Simulation summary

When the (010) surface of Ta3CN2 in Amm2 (13.8 Å film) is calculated with PBE, the mean density of states in a window of roughly ±0.2 eV centred on E_F is 0.370 states/eV per atom.